DFT results

RbTa$_8$C$_4$O$_2$Se$_6$ (No. 164) by r2SCAN meta-GGA -> calculated density 7.89 g cm⁻³, cohesion energy 6.69 eV atom⁻¹, Fermi-level density of states 0.215 per eV per atom
CsWNSe$_2$ (No. 57) by r2SCAN+rVV10 -> calculated density 5.55 g cm⁻³, energy relative to competing phases 74 meV atom⁻¹, cohesion energy 4.68 eV atom⁻¹
Ac$_2$AlP$_3$ (No. 62) by r2SCAN meta-GGA -> calculated density 6.17 g cm⁻³, energy relative to competing phases 12 meV atom⁻¹, cohesion energy 4.88 eV atom⁻¹
Ca3Mg2As3 (P63/mcm) by r2SCAN+rVV10 -> calculated density 3.52 g cm⁻³, energy relative to competing phases 205 meV atom⁻¹, cohesion energy 3.42 eV atom⁻¹, Fermi-level density of states 0.10 per eV per atom
Cu$_{16}$Zn$_8$Sn$_8$PTe$_7$Se$_{23}$Br (No. 8) by HSEsol -> calculated density 5.76 g cm⁻³, energy relative to competing phases 35 meV atom⁻¹
GaBrCl$_2$ (No. 70) by r2SCAN+rVV10 -> calculated density 3.82 g cm⁻³, energy relative to competing phases 20 meV atom⁻¹, cohesion energy 2.95 eV atom⁻¹
Rb$_2$SnP$_2$ (No. 72) by r2SCAN meta-GGA -> calculated density 3.41 g cm⁻³, energy relative to competing phases 8 meV atom⁻¹, cohesion energy 2.79 eV atom⁻¹
Tm$_3$NiAl$_3$Si$_2$ (No. 189) by r2SCAN meta-GGA -> calculated density 7.20 g cm⁻³, energy relative to competing phases -39 meV atom⁻¹, Fermi-level density of states 0.36 per eV per atom
Ta$_8$Nb$_8$InSe$_6$S (No. 8) by r2SCAN+rVV10 -> calculated density 10.54 g cm⁻³, energy relative to competing phases 22 meV atom⁻¹, cohesion energy 6.51 eV atom⁻¹, Fermi-level density of states 0.43 per eV per atom
LiSn$_2$As$_2$ (No. 166) by r2SCAN+rVV10 -> calculated density 5.63 g cm⁻³, energy relative to competing phases 5 meV atom⁻¹, cohesion energy 3.24 eV atom⁻¹, Fermi-level density of states 0.31 per eV per atom
AgNb2Se4 (Cmcm) by r2SCAN meta-GGA -> calculated density 6.29 g cm⁻³, energy relative to competing phases 19 meV atom⁻¹, cohesion energy 4.54 eV atom⁻¹
Cs$_2$Au (No. 164) by r2SCAN+rVV10 -> calculated density 3.95 g cm⁻³, energy relative to competing phases 54 meV atom⁻¹, cohesion energy 1.96 eV atom⁻¹, Fermi-level density of states 0.76 per eV per atom